Crystal & Space group & System & Theory & Remark & Result \\
\hline
tetragonal ZnNi$_{14}$Nb & P4/mmm, tetragonal & Ru-on-Ni substitution (Ru$_{Ni}$) (site 4 of 5), 1 in every 28 substituted & MS-B86bl & - & D(E) averaged from about 0.4 eV below to about 0.4 eV above E$_{F}$ 0.944 states/eV per atom; DOS spin polarization near E$_{F}$ -52.48 %; total magnetic moment per cell 14.59 Bohr magnetons; max. atomic spin moment m$_{s}$ 0.912 Bohr magnetons \\
orthorhombic GaIn$_{4}$Te$_{5}$(010) & Immm, orthorhombic & 6.1 Å thick film & r2SCAN meta-GGA & - & mean nearest-neighbor separation 2.963 Å; film thickness t from the outermost nuclear positions 3.586 Å; shortest interatomic distance 2.874 Å \\
tetragonal SnLaSe(100) & P4/nmm, tetragonal & 4.2 Å thick film & HSE12 & doubtful & CBM depth below vacuum 4.35 eV \\
InGaNSb & Pmn21 & (100) surface, 11.5 Å film & HSE06 hybrid DFT & doubtful: it includes the strain energy of another functional's geometry & surface energy σ 0.16 J/m2 \\